Task: estimate the PET-OMAD-S (machine-learned potential) result for cubic IrTiP (F-43m).
Answer: lowest optical phonon at the zone centre (negative if imaginary) 237.9 cm⁻¹, mean lattice thermal conductivity at 300 K 20.02 W/(m K) and mean lattice thermal conductivity at 300 K with a single isotope of each element 20.53 W/(m K)